DFT results

According to r2SCAN+U+rVV10, Na2Co2(C2O4)3·2H2O (space group P21/c) has a ΔE_hull of 76 meV per atom and a theoretical density of 2.53 g/cm^3.
At the DFT (r2SCAN) level, Co12Ni17 (space group I-43m) shows a m(Co) of 2.00 μ_B.
At the DFT (r2SCAN) level, CoTi2V2 (space group I4/mmm) shows a smallest vanadium–vanadium separation d_min of 2.51 Å and a minimum titanium–cobalt bond distance d_min of 2.60 Å.
At the DFT (r2SCAN) level, AlCu3Sr4 (space group Pmm2) shows a shear modulus of 11.0 GPa, an elastic modulus of 29.2 GPa, a Poisson's ratio (μ) of 0.33, a theoretical density of 3.98 g/cm^3, a bulk modulus under hydrostatic loading of 27.4 GPa and a universal elastic anisotropy index of 2.3.
According to r2SCAN+rVV10, CsPuVS4 (space group P21/m) has a Pu spin moment magnitude (with SOC) of 4.53 μ_B, a V spin moment magnitude (with SOC) of 0.93 μ_B and a total spin magnetic moment with spin-orbit coupling of 5.84 μB per formula unit.
According to r2SCAN+rVV10 shifted to the HSE06 gap, BrCeCl4Li (space group C2/m) has a refractive index extrapolated to infinite wavelength of 2.16, an ion-clamped dielectric constant of 4.66, an index of refraction at 589 nm of 1.98, a double refraction at long wavelengths of 0.311, a double refraction for 589 nm light of 0.607 and a photon energy at which the direct absorption coefficient reaches 1 μm⁻¹ of 1.63 eV.
At the DFT (r2SCAN) level, Bi3CuS6Sr (space group Pmc21) shows a centre of gravity of the occupied S 3p states with respect to the top of the valence band of -3.02 eV.
At the r2SCAN+U level, CoCrO6Sb (space group P42nm) shows an atomic volume of 10.0 A^3/atom.
According to DFT (r2SCAN), SrAgAuIn (space group R3m) has a volume-specific absorption cross-section σ_abs/V of a small sphere in H₂O (400–700 nm) of 36 μm²/μm³ and a volume-specific absorption cross-section σ_abs/V of a small sphere in H₂O (700–1350 nm) of 5.4 μm²/μm³.
According to r2SCAN+rVV10, PaS4Sb (space group C2/m) has an electron effective mass along the c axis of 2.0 m0, an effective mass of electrons along the crystallographic b axis of 2.3 m0 and an effective electron mass along a* of 37 m0.
At the DFT (r2SCAN) level, Cu3LaPd9 (space group C2/m) shows a mean La Bader volume of 19.6 Å3, a mean Pd Bader volume of 16.5 Å3 and a mean Cu Bader volume of 11.5 Å3.
At the DFT (r2SCAN) level, CeF7K3 (space group Cm) shows a mean K Bader volume of 19.5 Å3, a mean Ce Bader volume of 15.4 Å3 and a mean F Bader volume of 17.0 Å3.
At the DFT (r2SCAN) level, AlPtRh (space group Pnma) shows an elastic stiffness constant C44 of 95.1 GPa, an elastic stiffness constant C55 of 76.0 GPa and an elastic stiffness constant C66 of 102 GPa.
At the r2SCAN+rVV10 level, C3H10CdCl3N (space group Pnma) shows a shear modulus of 8.0 GPa, an elastic modulus of 20.5 GPa, a Poisson's ratio (μ) of 0.28, a theoretical density of 2.24 g/cm^3, a bulk modulus under hydrostatic loading of 15.5 GPa and a universal elastic anisotropy index of 0.39.
At the r2SCAN+rVV10 level, CsRbPbSe2 (space group C2/m) shows an average QTAIM charge of Cs of 0.79 e, an average QTAIM charge of Rb of 0.79 e, an average QTAIM charge of Pb of 0.62 e and an average QTAIM charge of Se of -1.10 e.
At the r2SCAN+rVV10 level, GdKSe4 (space group P4/nbm) shows an atomic volume of 26.8 A^3/atom.